Computed values

InTaS2Se2 (Pm), sheet, 1 layer by HSE06@PBE -> theoretical E$_{g}$ 0.93 eV
Ga$_{12}$IrCo$_{3}$ (Amm2) by PBEsol -> formation energy -0.33 eV/atom
ordered InAs$_{0.75}$Sb$_{0.25}$ (P-43m) by PET-MAD-S 1.6 (machine-learned potential) -> bulk modulus B 52 GPa
C$_{5}$Si (P3m1), neutral carbon vacancy (site 2 of 5), biaxial ε$_{∥}$ = +0.75% in (0001) ({111} in cubic indices), 54 atoms/cell by HSE06@PBE -> theoretical maximum bandgap in the neighbourhood of the Fermi energy 1.058 eV, theoretical energy separation between the highest filled and lowest empty states 1.058 eV